DFT results

the Σ7 (321)[-111] symmetric tilt grain boundary in fcc Cu was studied in r2SCAN meta-GGA (remark: not checked against measurements), where its work of separation equals 2.79 J/m².

Within r²SCAN+rVV10 with spin–orbit coupling, Sb substituting for Mo in free-standing monolayer 2H-MoS2 (remark: such values missed their lab check) is found to have a transition level above valence band (+1/0) of -0.01 eV, a transition level below conduction band (+1/0) of 1.74 eV, a transition level relative to the vacuum level (+1/0) of -6.14 eV, a transition level above valence band (0/-1) of 0.83 eV, a transition level below conduction band (0/-1) of 0.90 eV and a transition level relative to the vacuum level (0/-1) of -5.29 eV.

O vacancy with added S near the amorphous HfO2/amorphous In2O3 interface (2.0 Å from interface 1 on the amorphous HfO2 side) was studied in HSE06 hybrid DFT (remark: one site in one model; one charge is only metastable; includes a wider rearrangement of the stack; this method missed its lab check), where its transition level above valence band of amorphous In2O3 (+2/+1) equals 3.35 eV and its transition level above valence band of amorphous In2O3 (+2/0) equals 2.55 eV.

Within RPBE//rev-vdW-DF2, the elementary step Ru(CH2CCH2)* + * → Ru* + CH2CCH2* on Ru(0001) is found to have an activation barrier from the adsorbed reactant of 0.24 eV.

Within optB88-vdW//r²SCAN+rVV10, the reaction MoCl5 → MoCl4* + Cl* at a full inhibitor layer of bis(dimethylamino)dimethylsilane (bound by SiMe2(NMe2)2 → SiC6H17N2* + ½ H2; 0.7 per nm²) on clean cobalt (0001) surface (slab cell with a surface area of 1.47 nm²) (remark: not checked against measurements; its electronic state is in doubt; other bonds change too) is found to have an activation barrier (from the adsorbed state) of -0.10 eV.

a freestanding (011)-oriented ZrO2 thin film 8 cation layers thick, cut from the ferroelectric orthorhombic Pca2_1 phase (c-axis polarization, substitution of 2 F for one O on both sides of the slab (3 per side, cell area 38 Å²)) was studied in r²SCAN+rVV10 (remark: not checked against measurements; includes the effect of the field from its faces' net charge), where its excess stress per face along the cell's 5.27 Å edge (positive if tensile) equals -0.32 N/m, its excess stress per face perpendicular to the cell's 5.27 Å edge (positive if tensile) equals 0.40 N/m and its magnitude of the shear excess stress per face along the cell's 5.27 Å edge equals 0.38 N/m.

Within r²SCAN+rVV10, MoO2Cl2 adsorbed on a full inhibitor layer of ethanol (bound by EtOH → C2H5O* + ½ H2; 6.7 per nm²) on clean TiN(100) surface (slab cell with a surface area of 1.78 nm²) (remark: its electronic state is in doubt; the adsorbed precursor is ionized, so this holds only at about one per cell) is found to have a shortest distance from the molecule's Cl to an inhibitor's H of 2.78 Å, a height of the precursor's Mo above the undisturbed layer's top heavy atom of 2.6 Å and a net Bader charge of the adsorbed molecule of -0.43 e.

the oxidative addition reaction Rh(CH2CHCH2)(CO)2 + HCl → RhH(CH2CHCH2)Cl(CO)2 in the gas phase was studied in ωB97X-D3(BJ) (remark: the path may end in a higher isomer of the product), where its Cl-H distance (broken bond, in the product) equals 3.99 Å, its Cl-H Mayer bond order (broken bond, in the product) equals 0.06, its Rh-Cl distance (new bond in the product) equals 2.44 Å, its Rh-Cl Mayer bond order (new bond in the product) equals 0.81, its Rh-H distance (new bond in the product) equals 1.55 Å and its Rh-H Mayer bond order (new bond in the product) equals 0.83.